Relaxed structures from a DFT study of these cases:
- interstitial C in V2N (P-31m)
- a neutral N vacancy in V2N (P-31m); the lowest of the inequivalent N sites
- C trapped at a vacancy of N in V2N (P-31m); the lowest of the inequivalent N sites
- a neutral V vacancy in V2N (P-31m)
- C trapped at a vacancy of V in V2N (P-31m); C next to 6 V, host N displaced off the lattice sites
- C migration by the interstitial mechanism in V2N (P-31m); on the way C takes a site of N and pushes that atom out

They can include metastable forms, forms that only their symmetry keeps from distorting, and reference structures, such as a clean host or a free molecule. Many lattices were held, and may come from another functional. Learned potentials proposed many of the starting structures, and made any amorphous part.

A supercell (1 C, 35 N and 72 V atoms), relaxed in r2SCAN:
108
Lattice="-4.8884 8.4669 4.5249 4.8884 8.4669 -4.5249 -9.7768 0 -4.5249" pbc="T T T"
V -5.722 7.023 -7.936
V -3.221 8.466 -7.936
V -5.722 9.911 -7.936
V -6.507 5.663 -5.631
V -4.062 7.034 -5.631
V -6.542 8.466 -5.63
V -1.652 8.466 -5.63
V -4.062 9.898 -5.631
V -6.507 11.268 -5.629
C -9.776 0 -4.524
N -7.332 4.234 -4.524
N -2.444 4.233 -4.525
N -4.888 8.466 -4.527
N -0.002 8.466 -4.524
N -7.332 12.698 -4.523
V -5.712 1.433 -3.421
V -8.156 2.807 -3.414
V -3.271 2.805 -3.418
V -10.569 4.236 -3.419
V -5.681 4.235 -3.416
V -0.794 4.235 -3.418
V -8.157 5.665 -3.416
V -3.27 5.663 -3.419
V 1.615 5.663 -3.421
V -10.601 7.037 -3.417
V -5.714 7.036 -3.419
V -0.828 7.037 -3.416
V -8.125 8.466 -3.419
V -3.237 8.466 -3.42
V 1.646 8.466 -3.414
V -10.601 9.896 -3.418
V -5.714 9.897 -3.421
V -0.828 9.896 -3.417
V -8.157 11.268 -3.416
V -3.27 11.269 -3.418
V 1.615 11.271 -3.42
V -10.569 12.696 -3.419
V -5.681 12.698 -3.415
V -0.794 12.698 -3.418
V -8.157 14.127 -3.416
V -3.271 14.128 -3.418
V -5.711 15.501 -3.42
N -7.33 1.416 -2.259
N -2.447 1.416 -2.265
N -9.774 2.827 -2.259
N -4.888 2.824 -2.262
N -0.003 2.827 -2.265
N -9.775 5.645 -2.261
N -4.888 5.646 -2.262
N -0.002 5.645 -2.262
N -12.215 7.055 -2.264
N -7.33 7.056 -2.262
N -2.446 7.056 -2.262
N 2.438 7.055 -2.259
N -12.215 9.877 -2.263
N -7.33 9.876 -2.262
N -2.446 9.876 -2.263
N 2.438 9.877 -2.259
N -9.775 11.287 -2.262
N -4.889 11.286 -2.262
N -0.002 11.287 -2.262
N -9.774 14.106 -2.259
N -4.888 14.109 -2.261
N -0.003 14.105 -2.265
N -7.33 15.517 -2.259
N -2.447 15.517 -2.264
V -4.065 1.432 -1.104
V -6.505 2.804 -1.105
V -1.62 2.805 -1.107
V -8.983 4.234 -1.105
V -4.096 4.235 -1.108
V 0.792 4.236 -1.105
V -11.392 5.662 -1.104
V -6.507 5.663 -1.105
V -1.621 5.664 -1.108
V -8.948 7.037 -1.108
V -4.063 7.036 -1.105
V 0.823 7.035 -1.105
V -11.425 8.466 -1.106
V -6.539 8.466 -1.105
V -1.651 8.466 -1.106
V -8.949 9.895 -1.108
V -4.063 9.895 -1.106
V 0.823 9.896 -1.105
V -11.392 11.27 -1.103
V -6.506 11.268 -1.105
V -1.62 11.267 -1.108
V -8.983 12.698 -1.106
V -4.096 12.697 -1.108
V 0.792 12.696 -1.104
V -6.506 14.128 -1.106
V -1.621 14.126 -1.108
V -4.064 15.5 -1.103
N -7.333 4.233 0.001
N -2.445 4.235 0
N -9.774 8.466 0
N -4.888 8.466 0.003
N -0.001 8.466 0.001
N -2.445 12.697 0
V -3.27 5.664 1.107
V -5.715 7.034 1.107
V -8.125 8.466 1.107
V -3.235 8.466 1.108
V -5.716 9.899 1.105
V -3.27 11.27 1.108
V -4.055 7.022 3.413
V -6.554 8.466 3.412
V -4.055 9.909 3.411

A supercell (1 C, 36 N and 71 V atoms), relaxed in r2SCAN:
108
Lattice="-4.8884 8.4669 4.5249 4.8884 8.4669 -4.5249 -9.7768 0 -4.5249" pbc="T T T"
V -5.682 7.035 -7.993
V -3.308 8.474 -7.907
V -5.72 9.923 -7.932
N -4.897 5.645 -6.781
N -7.305 7.051 -6.806
N -2.45 7.061 -6.77
N -7.328 9.888 -6.787
N -4.891 11.301 -6.774
N -2.455 9.864 -6.631
V -6.501 5.649 -5.637
V -4.073 7.023 -5.606
V -1.652 8.43 -5.585
V -6.541 8.468 -5.638
V -4.09 9.91 -5.59
V -6.53 11.311 -5.638
N -7.366 12.763 -4.554
N -7.331 4.221 -4.526
N -4.903 8.463 -4.513
N 0.012 8.46 -4.511
N -2.448 12.709 -4.512
V -10.586 9.909 -3.468
V -5.73 1.371 -3.352
V -8.112 2.794 -3.362
V -3.272 2.803 -3.409
V -10.573 4.237 -3.417
V -5.678 4.221 -3.42
V -0.797 4.232 -3.406
V -8.152 5.653 -3.416
V -3.271 5.662 -3.429
V 1.617 5.659 -3.423
V -10.564 7.022 -3.444
V -5.719 7.036 -3.414
V -0.82 7.036 -3.403
V -8.122 8.47 -3.422
V -3.246 8.466 -3.407
V 1.668 8.462 -3.415
V -5.722 9.902 -3.413
V -0.821 9.888 -3.402
V -8.157 11.283 -3.428
V -3.272 11.279 -3.405
V 1.618 11.276 -3.426
V -10.57 12.714 -3.436
V -5.685 12.712 -3.437
V -0.794 12.68 -3.418
V -3.265 14.144 -3.414
V -5.721 15.508 -3.421
V -8.121 14.066 -3.297
N -2.443 1.414 -2.257
N -9.767 5.643 -2.262
N -4.894 5.636 -2.274
N 0.001 5.64 -2.252
N -12.2 7.074 -2.28
N -7.335 7.053 -2.264
N -2.443 7.051 -2.267
N -7.337 9.883 -2.263
N -2.448 9.877 -2.261
N -9.78 11.292 -2.28
N -4.897 11.294 -2.268
N 0.004 11.287 -2.26
N -4.888 14.12 -2.27
N -4.888 2.82 -2.249
V -11.342 8.483 -1.21
V -11.453 11.266 -1.179
V -4.055 1.43 -1.087
V -6.493 2.809 -1.064
V -1.625 2.813 -1.109
V -8.989 4.24 -1.092
V -4.097 4.241 -1.101
V 0.784 4.221 -1.102
V -11.397 5.722 -1.14
V -6.508 5.66 -1.104
V -1.619 5.673 -1.091
V -8.941 7.036 -1.1
V -4.069 7.035 -1.135
V 0.843 7.034 -1.12
V -6.538 8.464 -1.111
V -1.639 8.465 -1.118
V -8.95 9.909 -1.111
V -4.073 9.887 -1.117
V 0.838 9.899 -1.119
V -6.504 11.267 -1.103
V -1.626 11.271 -1.115
V -8.973 12.688 -1.114
V -4.089 12.704 -1.13
V 0.752 12.734 -1.137
V -6.505 14.11 -1.115
V -1.596 14.143 -1.111
V -4.054 15.499 -1.102
N -2.452 4.252 0.008
N -4.888 8.445 -0.006
N -9.762 8.47 0.006
N 0.02 8.463 -0.021
C -12.217 9.826 -0.021
N -7.331 12.694 0.004
N -2.448 12.713 -0.017
V -5.699 6.989 1.096
V -3.201 8.405 1.052
V -8.118 8.473 1.117
V -5.718 9.873 1.101
V -3.301 11.277 1.054
V -3.268 5.669 1.172
N -2.462 9.869 2.09
N -4.894 5.657 2.263
N -7.306 7.072 2.273
N -4.894 11.28 2.254
V -6.526 8.484 3.44
V -4.076 9.837 3.362
N -4.893 8.462 4.517

A supercell (1 C, 36 N and 71 V atoms), relaxed in r2SCAN:
108
Lattice="-4.8884 8.4669 4.5249 4.8884 8.4669 -4.5249 -9.7768 0 -4.5249" pbc="T T T"
V -5.693 7.051 -7.965
V -3.288 8.433 -7.93
V -5.722 9.924 -7.929
N -7.33 9.887 -6.782
N -2.459 9.872 -6.792
N -2.439 7.067 -6.643
V -6.506 5.658 -5.648
V -4.072 7.023 -5.589
V -6.533 8.468 -5.636
V -1.647 8.496 -5.598
V -4.065 9.911 -5.618
V -6.506 11.283 -5.627
N -7.326 4.233 -4.533
N -2.441 4.221 -4.512
N -9.757 8.475 -4.541
N -4.896 8.475 -4.516
N 0.009 8.471 -4.516
N 4.862 8.491 -4.511
N -7.349 12.712 -4.548
N -2.447 12.698 -4.527
V -10.547 7.006 -3.484
V -5.729 1.43 -3.424
V -8.158 2.808 -3.413
V -3.27 2.79 -3.418
V -10.568 4.231 -3.434
V -5.679 4.234 -3.427
V -0.786 4.223 -3.405
V -8.136 5.657 -3.409
V -3.267 5.656 -3.412
V 1.621 5.661 -3.426
V -5.717 7.038 -3.411
V -0.821 7.039 -3.412
V -8.12 8.472 -3.417
V -3.244 8.469 -3.408
V 1.658 8.472 -3.417
V -10.601 9.908 -3.433
V -5.721 9.903 -3.418
V -0.826 9.894 -3.403
V -8.165 11.278 -3.427
V -3.274 11.27 -3.422
V 1.617 11.271 -3.427
V -10.558 12.72 -3.424
V -5.685 12.709 -3.424
V -0.799 12.666 -3.427
V -8.079 14.13 -3.364
V -3.263 14.13 -3.408
V -5.716 15.561 -3.355
N -9.777 2.834 -2.255
N -4.889 2.82 -2.269
N -9.761 5.637 -2.275
N -4.892 5.641 -2.266
N 0.003 5.643 -2.263
N -7.331 7.061 -2.254
N -2.442 7.055 -2.266
N 2.466 7.059 -2.284
N -7.338 9.885 -2.261
N -2.449 9.881 -2.259
N -9.781 11.291 -2.266
N -4.894 11.293 -2.267
N 0 11.281 -2.255
N -9.76 14.12 -2.264
N -4.881 14.114 -2.256
N 0.006 2.809 -2.25
V -11.461 5.682 -1.189
V -11.419 8.389 -1.161
V -4.062 1.434 -1.104
V -6.514 2.813 -1.124
V -1.621 2.802 -1.11
V -8.985 4.239 -1.108
V -4.103 4.231 -1.107
V 0.795 4.231 -1.102
V -6.506 5.663 -1.098
V -1.616 5.665 -1.108
V -8.951 7.033 -1.107
V -4.067 7.041 -1.128
V 0.84 7.043 -1.13
V -6.539 8.471 -1.102
V -1.639 8.468 -1.117
V -8.96 9.894 -1.107
V -4.069 9.895 -1.112
V 0.838 9.9 -1.106
V -11.398 11.26 -1.11
V -6.506 11.271 -1.106
V -1.626 11.265 -1.098
V -8.987 12.69 -1.095
V -4.079 12.697 -1.118
V 0.766 12.721 -1.144
V -6.48 14.118 -1.067
V -1.589 14.128 -1.115
V -4.046 15.5 -1.093
N -2.45 4.236 -0.007
C -12.287 7.043 -0.042
N -9.772 8.466 0.002
N -4.883 8.452 0.002
N -2.441 12.7 0.002
V -3.282 5.652 1.135
V -5.698 6.987 1.096
V -8.116 8.454 1.111
V -3.194 8.458 1.051
V -5.702 9.876 1.119
V -3.266 11.269 1.122
N -2.398 7.061 2.073
N -4.893 5.644 2.252
N -7.303 7.06 2.275
N -7.331 9.869 2.263
N -2.454 9.852 2.27
V -6.522 8.472 3.44
V -4.073 9.884 3.44

A supercell (1 C, 36 N and 71 V atoms), relaxed in r2SCAN:
108
Lattice="-4.8884 8.4669 4.5249 4.8884 8.4669 -4.5249 -9.7768 0 -4.5249" pbc="T T T"
V -5.701 7.059 -7.96
V -3.262 8.424 -7.962
V -5.718 9.909 -7.92
N -7.339 9.883 -6.779
N -2.462 9.859 -6.801
N -2.444 7.067 -6.683
V -6.503 5.654 -5.646
V -4.078 7.033 -5.614
V -6.543 8.465 -5.635
V -1.642 8.486 -5.617
V -4.069 9.903 -5.636
V -6.51 11.282 -5.63
N -7.327 4.229 -4.531
N -9.772 8.472 -4.519
N -4.903 8.476 -4.528
N 0.011 8.471 -4.525
N 4.874 8.473 -4.523
N -7.36 12.709 -4.539
N -2.441 12.695 -4.522
V -5.724 1.427 -3.424
V -8.151 2.796 -3.419
V -3.277 2.797 -3.421
V -10.539 4.231 -3.431
V -5.684 4.233 -3.415
V -0.79 4.222 -3.419
V -8.143 5.651 -3.41
V -3.282 5.65 -3.446
V 1.618 5.657 -3.412
V -5.723 7.039 -3.419
V -0.808 7.032 -3.438
V -8.125 8.464 -3.412
V -3.248 8.484 -3.438
V 1.655 8.465 -3.414
V -10.622 9.918 -3.423
V -5.72 9.906 -3.424
V -0.824 9.895 -3.414
V -8.165 11.28 -3.422
V -3.271 11.272 -3.412
V 1.614 11.265 -3.422
V -10.561 12.724 -3.428
V -5.684 12.713 -3.428
V -0.801 12.672 -3.418
V -3.257 14.13 -3.407
V -8.096 14.158 -3.395
V -5.728 15.529 -3.392
V -10.572 7.105 -3.324
N -2.444 7.053 -2.383
N -2.447 1.409 -2.259
N -9.777 2.831 -2.261
N -4.89 2.823 -2.262
N -0.004 2.819 -2.251
N -9.759 5.633 -2.257
N -4.888 5.646 -2.265
N -0.01 5.641 -2.258
N -7.328 7.053 -2.253
N 2.449 7.057 -2.267
N -7.34 9.88 -2.264
N -2.442 9.875 -2.258
N -9.787 11.29 -2.268
N -4.893 11.294 -2.268
N -0.003 11.277 -2.255
N -9.759 14.119 -2.274
N -4.882 14.121 -2.265
N -12.247 9.841 -2.229
V -11.433 5.626 -1.18
V -4.066 1.434 -1.104
V -6.515 2.803 -1.118
V -1.623 2.809 -1.109
V -8.973 4.229 -1.107
V -4.101 4.239 -1.092
V 0.799 4.236 -1.105
V -6.496 5.654 -1.098
V -1.665 5.667 -1.127
V -8.925 7.021 -1.088
V 0.826 7.023 -1.097
V -4.046 7.071 -1.142
V -11.398 8.404 -1.148
V -1.623 8.437 -1.135
V -6.54 8.468 -1.106
V -8.96 9.894 -1.11
V -4.056 9.902 -1.105
V 0.822 9.894 -1.1
V -11.41 11.257 -1.115
V -6.507 11.274 -1.115
V -1.634 11.274 -1.106
V -8.99 12.69 -1.11
V -4.083 12.7 -1.115
V 0.755 12.711 -1.13
V -6.492 14.116 -1.089
V -1.588 14.132 -1.114
V -4.045 15.501 -1.099
N -12.257 7.031 -0.153
N -2.444 4.232 0.012
N -9.773 8.461 -0.001
N -4.914 8.463 -0.01
N -7.334 12.685 -0.003
N -2.442 12.708 0
C -2.447 7.044 0.148
V -5.687 6.994 1.118
V -8.125 8.456 1.119
V -3.279 8.542 1.067
V -5.72 9.898 1.116
V -3.263 11.3 1.139
V -3.231 5.597 1.233
N -4.875 5.654 2.275
N -7.299 7.066 2.277
V -6.527 8.48 3.445
V -4.093 9.894 3.452
